Task: estimate the r2SCAN meta-GGA result for CaAgZn3 in I4mm.
Answer: calculated band gap 0.00 eV

Q: What does r2SCAN meta-GGA give for Y₆RhCu₅ in Cmmm, #65?
A: The resistivity times mean free path along worst axis is 14.6 ×10⁻¹⁶ Ω m².